Calculated properties

NbB₃ in C2/c, #15 by r²SCAN -> cell length a 5.349 angstrom, b-axis lattice constant 3.080 angstrom, c-axis length 16.82 angstrom, lattice parameter β (conventional cell) 93.35 deg
Ca2Zn3GaGe4 in C222, Si substituting for Ge (site 1 of 3), 1 in 12 by r²SCAN -> cell length a 6.135 angstrom, b-axis lattice constant 6.133 angstrom, c-axis length 10.37 angstrom, average bond length at the dopant site (4 nearest neighbors) 2.505 angstrom, relative variation of the volume per atom -0.559 %
BaTiF₆ in R3̄m, #166 by HISS+SOC -> calculated lowest direct band-gap energy E_dir 7.958 eV
In₅AlAs₆(101̄0) surface in P31m, #157, 6.4 Å film by r²SCAN -> surface energy 0.58 J/m^2
Sc₂SiSe(001) surface in Cmcm, #63, 5.6 Å film by r²SCAN -> nearest-neighbor distance averaged over all atoms 2.608 angstrom, slab thickness between the outermost nuclei 3.953 angstrom, closest atom–atom distance 2.438 angstrom
TaPd in P4/mmm, #123 by GGA-PBEsol -> lowest zone-center optical phonon frequency (negative if imaginary) 130.2 cm-1
BeZn₂S₃(010) surface in Imm2, #44, 5.5 Å film by HSE -> calculated electronic band gap 3.60 eV
Sr₄SiGe₃ in Pmm2, #25, aluminum replacing germanium (site 1 of 3), 1 in 12 by HSE -> density of states N(E) averaged over approximately EF ± 0.4 eV 0.253 states/eV per atom
Ti4Ir3 in R-3 by r²SCAN -> density of states N(E) averaged over approximately EF ± 0.4 eV 0.966 states/eV per atom
NbMoS4 in Pmmn, sheet, 2 layers by r2SCAN+D3(BJ) -> work function 6.21 eV
Ga4As3Bi in C2, Zn substituting for Ga (next to 2 As and 2 Bi), 1 in 24 by PET-OMat-S (machine-learned potential) -> energy of substitution 0.19 eV
BeZnS₂, (112̄0)-oriented film, about 7 Å thick ({110} on the underlying cubic axes), with Se for the outermost S by HSE -> calculated lowest direct band-gap energy E_dir 4.370 eV
In₂GaAlP₄ in Pc, #7, neutral missing phosphorus atom (next to 1 Al, 2 Ga and 1 In), 32-atom cell, from the pure elements by DFT-LDA (remark: doubtful: it includes the strain energy of another functional's geometry) -> E_form 3.31 eV
CoPd₂(100) surface in C2/m, #12, 9.7 Å film by HSE -> density of states N(E) averaged over approximately EF ± 0.2 eV 0.290 states/eV per atom, electron spin polarization in an energy window around EF -22.17 %, max. atomic spin moment ms 2.500 μ_B
monoclinic Cs₂CdI₄ in P2₁/m, #11, calcium replacing cadmium, 1 in 4 by GGA-PBEsol -> energy of substitution -2.44 eV
TaO₂ in I4₁/a, #88, vanadium replacing tantalum, 1 in 8 by PBEsol+DMFT -> largest local d moment surviving at long times in the paramagnet 2.894 μ_B, largest instantaneous d-shell moment m_inst 3.005 μ_B
D03 Fe₃Si, nickel replacing silicon, 1 in 8 by r²SCAN -> energy of substitution 1.00 eV
CrSeBr in Pmmn, #59, nanosheet, 2 layers by DFT-LDA -> energy of cleavage 0.16 J/m^2
VW₃(110) surface in Fm3̄m, #225, 6.6 Å film by WC -> calculated electronic band gap 0.00 eV
BaCa₃Pd(101̄0) surface in P6₃/mmc, #194, 14.1 Å film by r2SCAN+SOC (remark: doubtful: it includes the strain energy of another functional's geometry) -> surface energy 0.39 J/m^2
Mg₆Pd₅Sn(010) surface in Immm, #71, 10.0 Å film by PET-OMAD-S (machine-learned potential) -> surface energy 1.07 J/m^2
MgZrSb2 in P-3m1, Ag substituting for Mg, 1 in 9 by DFT-LDA (remark: doubtful: it includes the strain energy of another functional's geometry) -> energy of substitution 0.90 eV
CdHg₂SeTe₂(100) surface in Imm2, #44, 4.5 Å film by DFT-LDA -> electron affinity 4.18 eV
BaCaZnBi₂(100) surface in Cmc2₁, #36, 9.5 Å film by HSE -> nearest-neighbor distance averaged over all atoms 2.976 angstrom, slab thickness between the outermost nuclei 7.554 angstrom, closest atom–atom distance 2.716 angstrom
Rh₃Pt₇, (100)-oriented film, about 14 Å thick ({110} on the underlying cubic axes) by r²SCAN -> density of states N(E) averaged over approximately EF ± 0.2 eV 1.762 states/eV per atom
H₂NiC₂N₄ in Pnnm, #58, antimony replacing nickel, 1 in 4 by r²SCAN -> cell length a 6.791 angstrom, b-axis lattice constant 8.593 angstrom, c-axis length 3.359 angstrom, average bond length at the dopant site (6 nearest neighbors) 2.383 angstrom, relative variation of the volume per atom 8.082 %
Zr₅Rh₄Cu(110) surface in P4/mmm, #123, 9.3 Å film by HSE -> work function 3.83 eV
In₅P₂As₃ in C2, #5 by HSE -> cell length a 13.46 angstrom, b-axis lattice constant 6.024 angstrom, c-axis length 9.522 angstrom, crystallographic density Dx 5.232 g/cm^3, nearest-neighbor distance averaged over all atoms 2.585 angstrom, lattice parameter β (conventional cell) 135.0 deg
MgSc2Ir in Fm-3m, (110) surface, 4.7 Å film by HSE (remark: doubtful: it includes the strain energy of another functional's geometry) -> surface energy 1.25 J/m^2
Fe₂Co₃ in R3̄m, #166 by PBEsol+DMFT (remark: not the ground state) -> largest local d moment surviving at long times in the paramagnet 1.039 μ_B, largest instantaneous d-shell moment m_inst 2.082 μ_B, m*/m_band 2.133
MnGaGe in P4/nmm by SCAN+rVV10 -> density of states N(E) averaged over approximately EF ± 0.4 eV 0.420 states/eV per atom, electron spin polarization in an energy window around EF 22.31 %, max. atomic spin moment ms 2.398 μ_B; vs expt.: ordered moment 1.66 μB (Cu2Sb type, for Mn, M(I) site)
Ti₅Rh in P4/mmm, #123, vanadium replacing titanium (next to 1 Rh and 12 Ti), 1 in 20 by HSE -> density of states N(E) averaged over approximately EF ± 0.4 eV 0.734 states/eV per atom